Computed values

Within HSE06, a (110)-oriented LaYAgCu surface [F4̄3m] (5.1-Å-thick slab) is found to have a calculated energy gap of 0.00 eV.
a (112̄0)-oriented HfWN surface [P3m1] (6.2-Å-thick slab) was studied in HSE06, where its calculated energy gap equals 0.00 eV.
Al₂InGaTeSeS₂ [Pm] was studied in PBEsol, where its calculated energy gap equals 1.45 eV.
Within HSE06, the (10-10) surface of Ni3Au2CuSn6 [P-3m1] (3.5 Å film) is found to have a calculated energy gap of 0.00 eV.
Within HISS, GaB₄As₅ [Imm2] is found to have a calculated energy gap of 1.37 eV.
HfAgAu₃ [Amm2] was studied in PBEsol (remark: doubtful: it relaxed to a cell whose proportions differ from the given one's by over 8%), where its calculated energy gap equals 0.00 eV.
Within HSE06, Hf₂Ni₄ZnAl [P3̄m1] is found to have a calculated energy gap of 0.00 eV.
MoW₃ReS₉Te [Cm] was studied in rVV10, where its calculated energy gap equals 0.00 eV.
Within OFR2, L12 YbPd₃ (remark: 4f levels left out) is found to have a calculated energy gap of 0.00 eV.
Co₄Pt₅Cu [Cm] was studied in r²SCAN, where its calculated energy gap equals 0.00 eV.
Within sX-LDA, InGa₂P₂Sb [Cm] is found to have a calculated energy gap of 0.75 eV.
Within HSE06, a (110)-oriented Sr₂RuH₆ surface [Fm3̄m] (10.6-Å-thick slab) is found to have a calculated energy gap of 3.02 eV.
The (010) surface of Ta3Nb2Fe [Cmmm] (13.5 Å film) was studied in HSEsol, where its calculated energy gap equals 0.00 eV.
Within PBEsol+DMFT, RuCu8 [C2/m] is found to have a calculated energy gap of 0.00 eV.
Within LDA, a (112̄0)-oriented Ga₄NP₂As surface [P3m1] (5.6-Å-thick slab) is found to have a calculated energy gap of 0.92 eV.
Within mBEEF, a (112̄0) surface slab of ordered YAs₀.₅Sb₀.₅ (thickness ≈ 8 Å, indices referred to the ordered cell) (remark: doubtful: so small a gap may close between the k-points) is found to have a calculated energy gap of 0.08 eV.
a (100)-oriented Ti₃Ga surface [Pmmn] (6.9-Å-thick slab) was studied in HISS, where its calculated energy gap equals 0.00 eV.
In experiments on TiNi2Sn (Fm-3m), the band gap is 0 eV (Heusler, a metal, no gap). Within HSE12s+SOC, TiNi2Sn [Fm-3m] is found to have a calculated energy gap of 0.00 eV.
Within r²SCAN, a (101)-oriented Ti₄CoSn surface [P4/mcc] (4.0-Å-thick slab) is found to have a calculated energy gap of 0.00 eV.
Within HSE06, a (112̄0)-oriented SrMgSe₂ surface [R3̄m] (10.3-Å-thick slab) is found to have a calculated energy gap of 2.34 eV.
ordered Ni₅Si₀.₅Ge₀.₅ [P1̄] was studied in r²SCAN-L, where its calculated energy gap equals 0.00 eV.
Within WC, Cu4PdO8 [F-43m] is found to have a calculated energy gap of 0.00 eV.
Within vdW-DF2, a (112̄0)-oriented Ti₂AgCu₃ surface [P3m1] (8.1-Å-thick slab) is found to have a calculated energy gap of 0.00 eV.
a (112̄0)-oriented In₃Cu₂Co₂Sb₃ surface [P3m1] (6.2-Å-thick slab) was studied in HSE06, where its calculated energy gap equals 0.00 eV.
Y₂Pt₆Si [R3̄m] was studied in r²SCAN+SOC, where its calculated energy gap equals 0.00 eV.
a (001)-oriented ThPo₂Br₂ surface [C2/m] (6.7-Å-thick slab) was studied in HSEsol, where its calculated energy gap equals 1.51 eV.
Within v2-sregTM, Hf₆PdRhCo₂Cu₂Al₆ [P6̄] is found to have a calculated energy gap of 0.00 eV.
Within TASK, MgTiN₂ [Pnma] is found to have a calculated energy gap of 1.23 eV.
Within HSE06, the (11-20) surface of RaCd2As2 [P-3m1] (6.8 Å film) is found to have a calculated energy gap of 0.74 eV.
Within HSE06, BaAu₂Sn [R3̄m] is found to have a calculated energy gap of 0.00 eV.
Hf₃InP [Cmcm] was studied in HSEsol, where its calculated energy gap equals 0.00 eV.
BaVRuO₆ [P312] was studied in HSE12 (remark: not the ground state), where its calculated energy gap equals 2.17 eV.